With r2SCAN+rVV10, we obtain for the Ni4P2Zr(001) surface [P4_2/mnm] (5.3 Å slab) (remark: doubtful: it includes the strain energy of another functional's geometry) a surface energy per unit area of 2.4 J m⁻².
Calculations on MoNb8W2 [C2/m] with DFT-PBEsol yield an average DOS within approximately ±0.4 eV of the Fermi level of 1.005 states/eV per atom.